First-principles data

| Compound | Case | Functional | Remark | Reaction energy (electronic) [eV] | Free energy change of the reaction at 200 °C, 1 bar of each gas [eV] | Free energy change of the reaction at 300 °C, 1 bar of each gas [eV] | Free energy change of the reaction at 400 °C, 1 bar of each gas [eV] |
|---|---|---|---|---|---|---|---|
| reaction Ru(MeCp)2(g) + 12 NH3(g) → Ru(s) + 12 HCN(g) + 19 H2(g) | - | r2SCAN+rVV10//rev-vdW-DF2 | this method missed its lab check, putting depositions too far uphill | 28.59 | 12.58 | 10.16 | 7.69 |
| reaction Mo((CH3)3CN)2Cl2(g) + 1/2 N2H4(g) → Mo(s) + 2 CH3C(CH2)CH3(g) + H2(g) + 3/2 N2(g) + 2 HCl(g) | - | RPBE//rev-vdW-DF2 | this method missed its lab check, putting depositions too far uphill | 1.92 | -2.18 | -2.89 | -3.61 |
| reaction 5/6 [Al(N(CH3)2)3]2(g) + 1/2 [CoCl2]2(g) → CoAl(s) + 2/3 AlCl3(g) + 5 CH3NCH2(g) + 5/2 H2(g) | - | RPBE//rev-vdW-DF2 | this method missed its lab check, putting depositions too far uphill | 3.10 | -2.75 | -3.78 | -4.80 |
| reaction Rh(C2H4)2Cp(g) + 9 O2(g) → Rh(s) + 9 CO2(g) + 13/2 H2(g) | - | r2SCAN+rVV10//rev-vdW-DF2 | this method missed its lab check, putting depositions too far uphill | -35.31 | -38.98 | -39.56 | -40.16 |
| the reaction Ni(CH2CHCH2)Cp(g) + 2 SiH3Cl(g) → NiSi2(s) + 4 C2H2(g) + 3 H2(g) + 2 HCl(g) | - | rev-vdW-DF2 | this method missed its lab check, putting depositions too far uphill | 8.28 | 3.73 | 2.90 | 2.07 |
| reaction 2 NiCp2(g) + 3 SiH2Cl2(g) → Ni2Si(s) + 4 CpH(g) + 2 SiCl2(g) + 2 HCl(g) | - | RPBE//rev-vdW-DF2 | this method missed its lab check, putting depositions too far uphill | 0.65 | -1.40 | -1.84 | -2.26 |
| the reaction Co(tmeda)Cl2(g) + 1/2 SiH2I2(g) → Co(s) + tmeda(g) + 1/2 SiCl2(g) + 1/2 I2(g) + HCl(g) | tmeda: tetramethylethylenediamine | rev-vdW-DF2 | this method missed its lab check, putting depositions too far uphill | 1.17 | 0.06 | -0.14 | -0.34 |
| reaction Ti(CH3)Cl3(g) + 3 Al(CH3)3(g) → Al3Ti(s) + 7/2 C2H6(g) + 3 CH3Cl(g) | - | rev-vdW-DF2 | this method missed its lab check, putting depositions too far uphill | 0.33 | 0.33 | 0.26 | 0.21 |